FrLiAl4Sb2Te4 [P1, No. 1] by r2SCAN+D4 => ρ_calc 4.72 g/cc, ΔE vs. competing phases 31 meV per atom
NiRh2S4 [Fd-3m] by r2SCAN meta-GGA => ρ_calc 5.73 g/cc, ΔE vs. competing phases -2 meV per atom, atomization energy per atom 4.48 eV/atom, total DOS at the Fermi energy 0.49 per eV per atom
PZT 75/25 [Pm, No. 6] by r2SCAN+rVV10 => ρ_calc 7.94 g/cc, ΔE vs. competing phases 27 meV per atom, atomization energy per atom 6.19 eV/atom
Sr3CaZrO6 [R-3c, No. 167] by r2SCAN meta-GGA => ρ_calc 4.85 g/cc, ΔE vs. competing phases 45 meV per atom, atomization energy per atom 6.00 eV/atom
Gd6WO12 [R-3] by r2SCAN meta-GGA => ρ_calc 8.18 g/cc, ΔE vs. competing phases -23 meV per atom, atomization energy per atom 6.99 eV/atom
Zr3O3N2 [Cmcm, No. 63] by r2SCAN meta-GGA => ρ_calc 5.06 g/cc, ΔE vs. competing phases 7 meV per atom, atomization energy per atom 7.28 eV/atom
Lu2Cr3O12 [Pbcn, No. 60] by r2SCAN meta-GGA => ρ_calc 3.84 g/cc, ΔE vs. competing phases -87 meV per atom, atomization energy per atom 5.59 eV/atom
germanium disulfide [P-3, No. 147] by r2SCAN+D4 => ρ_calc 3.68 g/cc, ΔE vs. competing phases 130 meV per atom [measured: GeS2 (orthorhombic, Fdd2): density 2.94 g/cm³ (287 K)]
CuBS2 [Pna21] by r2SCAN meta-GGA => ρ_calc 4.08 g/cc, ΔE vs. competing phases 17 meV per atom, atomization energy per atom 4.43 eV/atom
Mg15BeO16 [F-43m, No. 216] by r2SCAN0 => ρ_calc 3.59 g/cc, ΔE vs. competing phases 718 meV per atom
Sc3GaO6 [Ia-3, No. 206] by r2SCAN meta-GGA => ρ_calc 4.37 g/cc, ΔE vs. competing phases 43 meV per atom, atomization energy per atom 6.55 eV/atom
Sc7Zr11HgB34Bi [P3m1, No. 156] by DFT (PBEsol) => ρ_calc 6.01 g/cc, ΔE vs. competing phases 21 meV per atom, total DOS at the Fermi energy 0.22 per eV per atom
LiCdAlP2 [P-4m2, No. 115] by r2SCAN meta-GGA => ρ_calc 3.60 g/cc, atomization energy per atom 3.14 eV/atom
CuGe2As3 [Cc, No. 9] by r2SCAN meta-GGA => ρ_calc 5.46 g/cc, ΔE vs. competing phases -12 meV per atom, atomization energy per atom 3.44 eV/atom, total DOS at the Fermi energy 0.03 per eV per atom
Zn2(N3)N [Pna2_1, No. 33] by r2SCAN meta-GGA => ρ_calc 4.11 g/cc, ΔE vs. competing phases 212 meV per atom, atomization energy per atom 3.49 eV/atom
Bi5Ti2Ta15Nb2O54 [P1, No. 1] by r2SCANh => ρ_calc 8.36 g/cc, ΔE vs. competing phases 49 meV per atom
PtTiS4 [P4_122, No. 91] by r2SCAN+rVV10 => ρ_calc 5.29 g/cc, ΔE vs. competing phases 68 meV per atom, atomization energy per atom 4.78 eV/atom
Li5BiTe [P6_3/mmc, No. 194] by r2SCAN+D4 => ρ_calc 4.03 g/cc
V14Ge7C8 [P-6m2] by r2SCAN meta-GGA => ρ_calc 6.51 g/cc, ΔE vs. competing phases 28 meV per atom, atomization energy per atom 5.78 eV/atom, total DOS at the Fermi energy 0.65 per eV per atom
Mg7Zn8AlOF31 [Cm, No. 8] by r2SCAN+rVV10 => ρ_calc 4.17 g/cc, ΔE vs. competing phases 19 meV per atom, atomization energy per atom 4.47 eV/atom
PdGe2 [Pa-3, No. 205] by r2SCAN+rVV10 => ρ_calc 7.57 g/cc, ΔE vs. competing phases 245 meV per atom, atomization energy per atom 4.23 eV/atom, total DOS at the Fermi energy 0.47 per eV per atom
BaYCuTe2Se [Cmcm, No. 63] by r2SCAN+rVV10 => ρ_calc 6.02 g/cc, ΔE vs. competing phases -1 meV per atom, atomization energy per atom 4.68 eV/atom
KBaZnAlTe4 [I222, No. 23] by r2SCAN+rVV10 => ρ_calc 5.18 g/cc, ΔE vs. competing phases 35 meV per atom, atomization energy per atom 3.43 eV/atom
Ca24Mg7PtO32 [C2/m, No. 12] by PBE0 => ρ_calc 3.74 g/cc